Calculated properties

We ran MACE-MPA-0 (machine-learned potential) on TaNb<sub>5</sub>N<sub>6</sub> (Pmm2) (+2% uniaxial strain along [100], other dimensions held) and found that its E<sub>strained</sub> − E<sub>unstrained</sub> is 8.663 meV/atom and its uniaxial stress (+ tensile, − compressive) is 12.46 GPa.

When GaB5N5P (P3m1) (-1.2% biaxial strain in the (0001) plane) is calculated with GFN1-xTB (tight binding) (remark: doubtful: it relaxed to a cell whose proportions differ from the given one's by over 8%), the V/N is 8.0 Å^3/atom.

When Ge<sub>9</sub>Sn (Imm2) is calculated with DFT-PBE, the formation energy is 0.02 eV atom⁻¹.

When Ta<sub>3</sub>Ge<sub>4</sub>Si<sub>2</sub> (C222) (-1% uniaxial strain along [001]) is calculated with PET-MAD-S 1.6 (machine-learned potential), the E<sub>strained</sub> − E<sub>unstrained</sub> is 1.695 meV/atom and the uniaxial stress (+ tensile, − compressive) is -3.546 GPa.

When ScAlO<sub>3</sub> (R3c) is calculated with RPBE, the hole effective mass m<sub>h</sub>* harmonically averaged over directions is 1.125 m_e.

When Sn<sub>3</sub>Se<sub>2</sub>Te (P-3m1) (-1.5% biaxial strain in the (0001) plane) is calculated with DFT-PBEsol, the a-axis length is 4.214 Å, the lattice constant c is 10.64 Å, the theoretical density is 6.511 g/cm3, the average nearest-neighbor distance ⟨d<sub>NN</sub>⟩ is 2.989 Å, the shortest Sn–neighbor distance in the first coordination shell is 2.966 Å and the distance from tin to the furthest atom in its first coordination sphere is 3.103 Å.

When Ti<sub>3</sub>SiO<sub>8</sub> (Cmmm) (+3.6% shear strain between [010] and [100]) is calculated with DFT-PBE, the calculated E<sub>g</sub>^dir is 1.655 eV.

When PtPb<sub>4</sub> (Ccce) is calculated with DFT (LDA), the electronic density of states near the Fermi level (within about 0.2 eV) is 0.390 states/eV per atom.